HfSiSe (hafnium silicon selenide) [P4/nmm], (1 0 0) surface, 3.6 Å slab by DFT (PBEsol) (remark: doubtful: it includes the strain energy of another functional's geometry) => surface energy σ 1.48 J/m^2